Calculated properties

CdSb2F12 in P-1
functional: r²SCAN+rVV10
electrons per atom (filled shells, F 2p): 5.6
band centre from the valence band top (filled shells, F 2p): -1.45 eV

MgNb2V2O8 in C2
functional: r²SCAN+U
electrons per atom (filled shells, Nb 4d): 2.6
band centre from the valence band top (filled shells, Nb 4d): -6.31 eV
electrons per atom (filled shells, V 3d): 3.5
band centre from the valence band top (filled shells, V 3d): -1.26 eV
electrons per atom (filled shells, O 2p): 5.0
band centre from the valence band top (filled shells, O 2p): -5.16 eV

YCoIrGe<sub>2</sub> in I-4m2
functional: DFT (r2SCAN)
electrons per atom (filled shells, Ge 4s): 1.3
band centre from the Fermi level (filled shells, Ge 4s): -9.89 eV
electrons per atom (filled shells, Ge 4p): 3.0
band centre from the Fermi level (filled shells, Ge 4p): -4.14 eV

PtAsS in Pca21
functional: DFT (r2SCAN)
electrons per atom (filled shells, S 3p): 4.4
band centre from the Fermi level (filled shells, S 3p): -5.00 eV

MgZnV<sub>4</sub>O<sub>10</sub> in Amm2
functional: r²SCAN+U
electrons per atom (filled shells, Zn 3d): 9.9
band centre from the valence band top (filled shells, Zn 3d): -5.78 eV
electrons per atom (filled shells, V 3d): 3.0
band centre from the valence band top (filled shells, V 3d): -3.61 eV
electrons per atom (filled shells, O 2p): 5.0
band centre from the valence band top (filled shells, O 2p): -4.14 eV

MgIn<sub>14</sub>Bi in Amm2
functional: DFT (r2SCAN)
electrons per atom (filled shells, Bi 6p): 3.3
band centre from the Fermi level (filled shells, Bi 6p): -2.78 eV

Ta<sub>2</sub>Nb<sub>3</sub>In in P4/mmm
functional: DFT (r2SCAN)
electrons per atom (filled shells, Ta 5d): 4.0
band centre from the Fermi level (filled shells, Ta 5d): -1.68 eV
electrons per atom (filled shells, Nb 4d): 4.3
band centre from the Fermi level (filled shells, Nb 4d): -1.81 eV
electrons per atom (filled shells, In 5s): 1.0
band centre from the Fermi level (filled shells, In 5s): -6.34 eV

Rb2TcBrCl5 in I4mm
functional: r²SCAN+rVV10
electrons per atom (filled shells, Rb 4p): 6.0
band centre from the valence band top (filled shells, Rb 4p): -9.05 eV
electrons per atom (filled shells, Tc 4d): 5.1
band centre from the valence band top (filled shells, Tc 4d): -2.75 eV
electrons per atom (filled shells, Br 4p): 5.4
band centre from the valence band top (filled shells, Br 4p): -1.49 eV